Computed values

Task: estimate the r²SCAN+rVV10 result for Hg2NiPdS4 (C2/c).
Answer: density 7.17 g/cm3, energy relative to the most stable decomposition products 44 meV/atom and energy of cohesion 3.22 eV/atom

Q: What does DFT-HSE06 give for Pb5O4S (P21/m, #11)?
A: The calculated band gap is 1.89 eV.

Q: What does DFT-r2SCAN give for SrLu2HfO6 (P21, #4)?
A: The magnetic moment is 0.00 μ_B/atom.

Task: estimate the DFT-PBE result for VIr3 (I4/mmm, #139).
Answer: G-modulus 198.6 GPa and elastic modulus 493 GPa